Computed values

According to PET-OMat-S+D3(BJ) (machine-learned potential), a (0 1 0)-oriented CdSb-type ZnSb surface (11.7-Å-thick slab) has an E_surf of 0.60 J m⁻².
At the PET-MAD-S 1.6 (machine-learned potential) level, a (11-20)-oriented rhombohedral GeSiC2 surface (R3m, rhombohedral) (9.5-Å-thick slab) shows an E_surf of 2.05 J m⁻².
According to AM05, a (10-10)-oriented trigonal NbTiN2 surface (P-3m1, trigonal) (5.0-Å-thick slab) (remark: doubtful: it includes the strain energy of another functional's geometry) has an E_surf of 2.07 J m⁻².
At the r²SCAN level, a (1 0 0)-oriented monoclinic CoCu2 surface (C2/m, monoclinic) (12.2-Å-thick slab) (remark: doubtful: it includes the strain energy of another functional's geometry) shows an E_surf of 1.97 J m⁻².
According to PET-OMat-S (machine-learned potential), a (11-20)-oriented rhombohedral Cd2SSe surface (R3m, rhombohedral) (8.4-Å-thick slab) has an E_surf of 0.28 J m⁻².
According to PBEsol+D3, the (100) surface of Ga4AlPAs4 (Imm2) (6.0 Å film) (remark: doubtful: it includes the strain energy of another functional's geometry) has an E_surf of 1.00 J m⁻².
At the PBEsol level, a (11-20)-oriented hexagonal TiNb4AlC2 surface (P-6m2, hexagonal) (7.7-Å-thick slab) shows an E_surf of 2.80 J m⁻².
At the PBE level, a (1 0 0)-oriented E-phase TiNiSi surface (12.2-Å-thick slab) (remark: doubtful: it includes the strain energy of another functional's geometry) shows an E_surf of 2.71 J m⁻².
According to r²SCAN, a (0 1 0)-oriented monoclinic GeSiO4 surface (P2_1/c, monoclinic) (4.4-Å-thick slab) has an E_surf of 1.18 J m⁻².
According to r²SCAN, a (0 1 0)-oriented orthorhombic HfWO4 surface (Cmmm, orthorhombic) (3.5-Å-thick slab) has an E_surf of 1.30 J m⁻².
According to LDA, the (111) surface of NaTl-type LiZn (Fd-3m) (10.7 Å film) (remark: doubtful: it includes the strain energy of another functional's geometry) has an E_surf of 0.84 J m⁻².
At the r²SCAN level, the (11-20) surface of CaIn2 (P63/mmc) (9.7 Å film) (remark: doubtful: it includes the strain energy of another functional's geometry) shows an E_surf of 0.86 J m⁻².